Q: What does HSE give for cadmium incorporated on the indium sublattice (Cd<sub>In</sub>) in Mg-Ti-Pd-In compound MgTiPdIn (P4mm) (1 in 8)?
A: The density of states within about 0.4 eV of the Fermi level is 0.488 states/eV per atom.